DFT results

Q: What does r²SCAN+rVV10 give for the reaction Si-N + HCl → Si-Cl + H-N of one molecule with one Si-N bond in amorphous silicon nitride with excess silicon and 13 at.% incorporated H (SiN:H, simulated as Si52N56H16) (at one 1.76 Å bond picked for a low product, with the attacked Si bonded to 1 H, 2 N and 1 Si, and the leaving N to 3 Si at angles of 119° and 125° to the bond, with the molecule beside it, before it reacts) (remark: the glass is a bond-switching model)?
A: The r(Si_attacked–N_leaving) is 1.79 Å, the d(Si–Cl) between the attacked atom and the Cl from the molecule is 3.74 Å, the Cl(molecule)–H(transferred) distance is 1.31 Å and the distance of the transferred hydrogen atom from the leaving nitrogen atom is 1.99 Å.

Q: What does r²SCAN+rVV10 give for the reaction Si-N + HCl → Si-Cl + H-N of one molecule with one Si-N bond in vitreous Hf2Si2O5N2 (at one 1.72 Å bond picked as typical, with the attacked Si bonded to 2 O and 2 N, and the leaving N to 3 Si at angles of 109° and 128° to the bond, in the product) (remark: a learned potential made the glass; other bonds change too; the attacked bond doesn't fully break)?
A: The r(Si_attacked–N_leaving) is 1.87 Å, the d(Si–Cl) between the attacked atom and the Cl from the molecule is 2.33 Å, the Cl(molecule)–H(transferred) distance is 3.71 Å and the distance of the transferred hydrogen atom from the leaving nitrogen atom is 1.05 Å.